DFT results

With rVV10, we obtain for C$_8$H$_4$Cr$_2$O$_8$P$_2$ in Cmce (remark: doubtful) a hole mass (harmonic mean over directions) of 5.386 m_e.

Calculations on Zn$_2$Pb$_5$S$_5$Se$_2$ in Cm with GGA-PBEsol yield a hole mass (harmonic mean over directions) of 0.561 m_e.

With GGA-PBEsol, we obtain for Li$_4$Sn$_2$S$_5$O in Cm a hole mass (harmonic mean over directions) of 1.064 m_e, a shear modulus (Hill average) of 14.22 GPa, a Young's modulus (Hill average) of 37.91 GPa, a Poisson's ratio (Hill average) of 0.333 and a longitudinal speed of sound in a polycrystal of 4.262 km/s.

Calculations on NaNbO3 in Pm-3m with PBEsol+SOC (remark: doubtful) yield a hole mass (harmonic mean over directions) of 1.595 m_e.